Computed values

| formula | symmetry | method | remark | me* [m0] |
|---|---|---|---|---|
| AgKTe | P-6m2 | DFT (PBEsol) | doubtful: the gap is so narrow that the bands may be inverted | 0.06 |
| Ta2SrBa3Se9 | P-3m1 | TM | doubtful: the gap is so narrow that the bands may be inverted | 0.24 |
| AlGaS2Se | Cm | HSE12 | - | 0.26 |
| GaMg2AgO4 | I-42m | HISS | - | 0.36 |
| GaAlS2Te | Cc | MS1 | doubtful | 0.46 |
| HgAgCuI4 | I-4 | GFN1-xTB (tight binding) | - | 0.30 |
| Ca2Ba2As2O | I4/mmm | WC | - | 0.17 |
| ScLiSeTe | R3m | r2SCAN meta-GGA | - | 0.54 |
| InMgAgS3 | Cm | r2SCAN meta-GGA | - | 0.21 |
| Pt3S4O2 | R3 | r2SCAN+rVV10 | - | 0.56 |
| InGaBP3 | P3m1 | DFT-LDA | doubtful: the gap is so narrow that the bands may be inverted | 0.14 |
| AlCdPS | R3m | DFT (PBEsol) | - | 0.17 |
| Zn5MgSe6 | Pmm2 | r2SCAN meta-GGA | - | 0.14 |
| Pb2Ca2IBr7 | Cm | rev-vdW-DF2 | - | 0.69 |
| Sr4B2O6BrCl | P3m1 | DFT (PBEsol) | - | 0.47 |
| AuRb4I2Cl | P2/m | PBEsol+D3 | doubtful | 0.59 |